Q: What does DFT (PBEsol) give for the RhCo3 (0001) surface [P63/mmc, No. 194] (4.1 Å slab)?
A: The density of states N(E) averaged over approximately E_F ± 0.2 eV is 0.896 states/eV per atom and the highest spin magnetic moment among all atomic sites is 1.894 μ_B.

Task: estimate the HSE06 hybrid DFT result for the (11-20) surface of ScSb [P63/mmc] (6.1 Å film) (remark: doubtful: this k-mesh is coarse for a metal).
Answer: ionisation energy 4.44 eV

Q: What does DFT (PBEsol) give for Sr substituting for Ba (10-fold site) in Ba3VO5 [I4/mcm] (1 in 12)?
A: The energy of substitution is 0.36 eV.

Task: estimate the HISS result for the (100) surface of Mg3Hg2Se5 [I-4m2] (4.3 Å film).
Answer: theoretical minimum direct band gap 2.662 eV

Q: What does HSE06 hybrid DFT give for a Fe-on-Pt substitution (Fe(Pt)) (site 5 of 5) in Pt5Se9Te [P1, No. 1] (1 out of 10) (remark: doubtful: it includes the strain energy of another functional's geometry)?
A: The energy of substitution is 1.12 eV.

Q: What does HSE06 hybrid DFT give for the La3AlO (100) surface [Cmcm, No. 63] (5.7 Å slab)?
A: The theoretical band-gap energy is 0.00 eV.

Q: What does r2SCAN meta-GGA give for a Zn-on-Ga substitution (Zn(Ga)) in Zr4GaAl [P4/mcc, No. 124] (1 out of 4)?
A: The energy of substitution is 1.14 eV.

Task: estimate the HLE16 result for the (110) surface of RbSnCl2I [P-1] (13.8 Å film).
Answer: theoretical minimum direct band gap 3.445 eV

Q: What does DFT (PBEsol) give for the (100) surface of CoSi (cobalt monosilicide) [Pnma, No. 62] (10.6 Å slab)?
A: The density of states N(E) averaged over approximately E_F ± 0.2 eV is 0.680 states/eV per atom, the spin polarization P close to the Fermi level is -17.14 % and the highest spin magnetic moment among all atomic sites is 0.692 μ_B.

Q: What does r²SCAN+rVV10 give for the (100) surface of marcasite-type NiSe2 [Pnnm] (9.7 Å film)?
A: The surface energy γ is 0.94 J/m².

Q: What does r²SCAN+D3(BJ) give for a freestanding sheet of CdI2-type titanium ditelluride (number of layers: 1)?
A: The formation energy from the elements is -0.72 eV atom⁻¹.

Task: estimate the r2SCAN meta-GGA result for the ZrMnPt2 (100) surface [I4/mmm, No. 139] (10.0 Å slab).
Answer: work function φ 4.16 eV

Q: What does BEEF-vdW give for Ba3Cu3Si2 [R-3m, No. 166]?
A: The density of states N(E) averaged over approximately E_F ± 0.4 eV is 0.399 states/eV per atom.

Q: What does rVV10 give for a Cd-on-In substitution (Cd(In)) (next to 2 As and 2 Sb) in In3Al3As4Sb2 [P2, No. 3] (1 out of 6) (remark: doubtful: it includes the strain energy of another functional's geometry)?
A: The energy of substitution is 0.46 eV.

Task: estimate the N12 result for the In2PSb (110) surface [Amm2, No. 38] (6.4 Å slab) (remark: doubtful: it includes the strain energy of another functional's geometry).
Answer: surface energy γ 0.23 J/m²

Q: What does MACE-MPA-0 (machine-learned potential) give for Sc2PdAu [P4/mmm, No. 123]?
A: The formation energy from the elements is -0.84 eV atom⁻¹.

Task: estimate the DFT-LDA result for an As-on-S substitution (As(S)) (site 3 of 4) in RbNbS3 [Cm, No. 8] (1 out of 18) (remark: doubtful: it includes the strain energy of another functional's geometry).
Answer: energy of substitution 2.21 eV

Task: estimate the rVV10 result for Se substituting for S in CdI2-type SiS2 [P-3m1] (2.08% Se).
Answer: theoretical maximum bandgap in the neighbourhood of the Fermi energy 1.232 eV and theoretical highest occupied to lowest unoccupied eigenvalue gap 1.232 eV

Q: What does vdW-DF-C09 give for the Fe2CoPd3 (110) surface [P4/mmm, No. 123] (3.7 Å slab)?
A: The density of states N(E) averaged over approximately E_F ± 0.2 eV is 1.234 states/eV per atom, the spin polarization P close to the Fermi level is -74.63 % and the highest spin magnetic moment among all atomic sites is 3.165 μ_B.

Q: What does DFT (PBEsol) give for a Ge-on-Al substitution (Ge(Al)) in Zn3GaAlN4 [Cc, No. 9] (dopant: Ge, 25%)?
A: The theoretical maximum bandgap in the neighbourhood of the Fermi energy is 0.730 eV and the theoretical highest occupied to lowest unoccupied eigenvalue gap is 0.000 eV.

Task: estimate the r2SCAN meta-GGA result for the MgRuNiGa (110) surface [F-43m, No. 216] (8.4 Å slab) (remark: doubtful).
Answer: density of states N(E) averaged over approximately E_F ± 0.2 eV 0.712 states/eV per atom

Q: What does DFT (PBEsol) give for Sn2GeSiO8 [P2/m, No. 10]?
A: The average volume per atom is 10.4 Å3/atom.

Q: What does MS-B86bl give for a Nb-on-Ta substitution (Nb(Ta)) in HfTaVSi6 [P2, No. 3] (1 out of 4) (remark: doubtful: it includes the strain energy of another functional's geometry)?
A: The energy of substitution is -0.24 eV.

Q: What does HSE06 hybrid DFT give for the σ-nickel pyrophosphate (010) surface [P21/c, No. 14] (9.8 Å slab) (remark: not the ground state)?
A: The net magnetic moment μ is 0.36 μB/atom.